Calculated properties

WOF<sub>4</sub> + SiH<sub>2</sub>Cl<sub>2</sub> → WO(SiHCl<sub>2</sub>)F<sub>3</sub> + HF (silylation, gas phase) by ωB97X-D3(BJ) → r(W–F) of the reacting bond in the first reactant 1.85 Å, Mayer bond order of the reacting W-F bond in the first reactant 1.02, Hirshfeld charge of W in the first reactant 1.01 e, reacting H-Si bond distance in reactant 2 1.47 Å, MBO(H–Si) for the reacting bond in the second reactant 0.94
the reactant complex of the gas-phase ligand exchange WO(C2H5)F3 + Zn(C2H5)2 → WO(C2H5)2F2 + Zn(C2H5)F, singlet by ωB97X-D3(BJ) → distance between the W and F atoms whose bond is broken in the reaction 1.90 Å, W-F Mayer bond order (bond broken by the reaction) 0.84, distance between the Zn and C atoms whose bond is broken in the reaction 1.97 Å, Zn-C Mayer bond order (bond broken by the reaction) 0.89, W–C distance (bond formed in the reaction) 3.31 Å, Mayer bond order (MBO) of the W–C bond created during the reaction 0.10